Simulation summary

crystal; space group; case; functional; result
orthorhombic Al3BP3As; No. 25; +1% biaxial strain in the (001) plane, other dimensions held; r2SCAN; computed energy gap 1.1 eV
tetragonal Ga4Co3Mn; No. 123; +3% uniaxial strain along [001]; optB86b-vdW; mean atomic volume 12 Å^3/atom